GGA-PBE run on TaTiO₄ [Cmmm], +1.5% biaxial strain in the (100) plane, other dimensions held finished: D(E) averaged from about 0.2 eV below to about 0.2 eV above E_F = 0.538 states/eV per atom, DOS spin polarization near E_F = 64.10 %, largest local spin magnetic moment μ_spin = 0.560 Bohr magnetons, ΔE vs. the undeformed cell = 7.296 meV per atom, mean in-plane stress (negative in compression) = 6.848 GPa
r²SCAN+D4 run on InCuH2O2 [C2], at 4 GPa finished: D(E) averaged from about 0.2 eV below to about 0.2 eV above E_F = 0.045 states/eV per atom
vdW-DF-C09 run on WC [R3m], -1.2% biaxial strain in the (0001) plane finished: D(E) averaged from about 0.2 eV below to about 0.2 eV above E_F = 0.396 states/eV per atom, ⟨v_F⟩ = 4.568 10⁵ m/s, ΔE vs. the undeformed cell = 6.468 meV per atom, mean in-plane stress (negative in compression) = -8.728 GPa
revTPSS run on TaWN₂ [P4/mmm] finished: D(E) averaged from about 0.2 eV below to about 0.2 eV above E_F = 0.527 states/eV per atom
r²SCAN run on HgZnAl6 [P4/mmm], -2.4% biaxial strain in the (110) plane finished: D(E) averaged from about 0.2 eV below to about 0.2 eV above E_F = 0.341 states/eV per atom, mean in-plane stress (negative in compression) = -3.253 GPa
SCAN run on CoCu₃ [P6₃/mmc] finished: D(E) averaged from about 0.2 eV below to about 0.2 eV above E_F = 0.973 states/eV per atom, DOS spin polarization near E_F = -68.24 %, largest local spin magnetic moment μ_spin = 1.808 Bohr magnetons
SCAN run on Li₆NBi [P-6m2], on the lattice of Li6NSb finished: D(E) averaged from about 0.2 eV below to about 0.2 eV above E_F = 0.039 states/eV per atom
WC run on LiAlNb2O6 [Pmm2], at 8 GPa finished: D(E) averaged from about 0.2 eV below to about 0.2 eV above E_F = 0.367 states/eV per atom
LDA run on Hf₂Zr₂NbN₅ [Cm] finished: D(E) averaged from about 0.2 eV below to about 0.2 eV above E_F = 0.259 states/eV per atom
LAK run on MnRh₂Ge [Fm-3m], on the lattice of MnCo2Ge finished: D(E) averaged from about 0.2 eV below to about 0.2 eV above E_F = 0.239 states/eV per atom, ⟨v_F⟩ = 6.475 10⁵ m/s, DOS spin polarization near E_F = 71.42 %, largest local spin magnetic moment μ_spin = 3.742 Bohr magnetons
GGA-PBE run on TiNbCSi [R3m] finished: D(E) averaged from about 0.2 eV below to about 0.2 eV above E_F = 0.583 states/eV per atom, ⟨v_F⟩ = 4.265 10⁵ m/s
GGA-PBEsol run on TaWS₄, atomically thin sheet, +1.5% biaxial strain in its plane finished: D(E) averaged from about 0.2 eV below to about 0.2 eV above E_F = 0.384 states/eV per atom, ΔE vs. the undeformed cell = 7.242 meV per atom, average in-plane stress (tensile positive) = 2.457 N/m